First-principles data

Ni2GeSi (space group P21/m, monoclinic), under uniaxial strain of -1% in the [010] direction
functional: GGA-PBE
longest distance from Si to its first shell of neighbours: 2.407 Å
mean transverse strain: 0.390 %

SnSi2CGe2 (space group Cm), +2.4% biaxial strain in the (001) plane
functional: r²SCAN
longest distance from Si to its first shell of neighbours: 2.114 Å
strain normal to the (001) plane: -1.399 %

SnGeSi2O8 (space group Cmm2, orthorhombic)
functional: GGA-PBE
longest distance from Si to its first shell of neighbours: 1.923 Å

NbTi3Si4 (space group Pmmm, orthorhombic)
functional: GGA-PBEsol
longest distance from Si to its first shell of neighbours: 2.894 Å